DFT results

Crystal; Symmetry; System; Method; Density of electronic states g(E) within roughly 0.4 eV on either side of the Fermi level [states/eV per atom]
Ti2MnPt2PdAl2; P-4m2; neutral Al vacancy, 32-atom cell; HSE06; 0.365
TaVPt₁₄ intermetallic; P4/mmm, #123; neutral platinum-site vacancy (site 2 of 5), supercell of 32 atoms; optPBE-vdW; 0.982